With r2SCAN+rVV10 with HSE06 band edges, we obtain for C2/m Ca3V2O8(201) on I-42d CuInS2(103) a valence-band edge of Ca3V2O8 above that of CuInS2 of -2.84 eV and a conduction-band edge of Ca3V2O8 above that of CuInS2 of 0.969 eV.

With r2SCAN+rVV10 with HSE06 band edges, we obtain for P4/mmm TaRu(110) on R-3m LaCuO2(01-12) (remark: this method failed a lab check: a barrier's change between two metals on one substrate) an electron barrier height of 1.35 eV and a hole barrier height of 2.47 eV.

With r²SCAN, we obtain for the Y3Si5–InGaAs2(001) interface an areal energy density of the interface of 0.00390 J m-2.

Calculations on Im-3m Li(110) on P-3m1 Co2AlSi2(11-20) with r2SCAN+rVV10 yield a work of separation per unit area of 2.11 J m-2, a smallest cross-interface atomic separation of 2.38 Å and an interfacial contact potential of -1.73 eV.

Calculations on the LaOCl(001) (matlockite type)/Au(111) interface with r2SCAN+rVV10 (remark: this method failed a lab check: a work of adhesion's change between two substrates) yield an interface separation energy of 0.390 J m-2, a min(W_sep, 2γ_metal) of 0.387 J m-2 and a contact angle of 133 °.

Calculations on the cubic SrMg(100)/TaN(11-20) [P-62m] interface with r2SCAN+rVV10 yield a smallest cross-interface atomic separation of 2.04 Å.

With GGA-PBEsol, we obtain for PrPd2As2 (I4/mmm) (remark: 4f moments left out) a magnetic moment of 0.00 μ_B/atom.

Calculations on Fm-3m Al(111) on P63/mmc SrIn2P2(0001) with r2SCAN+rVV10 (remark: this method failed a lab check: work of separation) yield a work of separation per unit area of 1.49 J m-2.

With r2SCAN+rVV10 with HSE06 band edges, we obtain for cubic LiZn(110) on a cubic Y2O3(110) substrate (remark: this method failed a lab check: a barrier's change between two metals on one substrate) an electron barrier height of 1.60 eV and a hole barrier height of 4.08 eV.

Calculations on the tetragonal Ga2AsP(112) [zincblende (110)]/orthorhombic Sr2PdO3(001) heterointerface with r2SCAN+rVV10 with HSE06 band edges yield a valence-band edge of Ga2AsP above that of Sr2PdO3 of 0.446 eV and a conduction-band edge of Ga2AsP above that of Sr2PdO3 of 0.176 eV.

Calculations on the cubic LiBr(100)/cubic Ge(100) interface with r2SCAN+rVV10 yield a work of separation per unit area of 0.392 J m-2, a smallest cross-interface atomic separation of 2.88 Å and an interface dipole of -0.622 eV.

With r²SCAN, we obtain for NiSb2O6 (P42/mnm) a slope of wavenumber versus pressure for the highest mode at the Brillouin zone centre of 5.92 cm⁻¹ per GPa, a Gruneisen parameter of the highest-frequency Gamma-point phonon of 1.49, a pressure derivative of the highest Raman-active phonon frequency of 5.92 cm⁻¹ per GPa, a smallest zone-centre mode Grüneisen parameter γi (ω > 50 cm⁻¹) of -5.65, a bulk modulus under hydrostatic pressure of 200 GPa and a maximum zone-center phonon frequency without the nonanalytic correction of 792 cm-1.